DFT results

Formula, Symmetry, System, Method, Result
MgAu₃, I4/mmm, -, r2SCAN, "density of states within about 0.2 eV of the Fermi level 0.279 states/eV per atom; mean Fermi velocity 12.33 10⁵ m/s; Drude plasma energy (mean over directions) 8.141 eV; Drude plasma energy (in the basal plane) 7.892 eV; Drude plasma energy (along c) 8.617 eV; resistivity times mean free path, ρλ (mean over directions) 9.515 10⁻¹⁶ Ω m²"
2H-NbS₂, P6₃/mmc, "[112̄0] axis strained by +3%, remaining dimensions unchanged", revTPSS, density of states within about 0.2 eV of the Fermi level 0.950 states/eV per atom